First-principles data

## alabandite (manganese(II) sulfide)
r2SCAN results
remark: without scattering by spins
lattice thermal conductivity along a at 300 K by the Boltzmann equation in r2SCAN: 5.88 W/(m K)
lattice thermal conductivity along b at 300 K by the Boltzmann equation in r2SCAN: 5.88 W/(m K)
lattice thermal conductivity along c at 300 K by the Boltzmann equation in r2SCAN: 5.88 W/(m K)
mean lattice thermal conductivity with one isotope of each element at 300 K by the Boltzmann equation in r2SCAN: 5.89 W/(m K)
lattice thermal conductivity in its best direction at 300 K by the Boltzmann equation in r2SCAN: 5.88 W/(m K)

## calcite-type AlBO3 (R-3c)
HSE06 results
formation energy: -2.8 eV per atom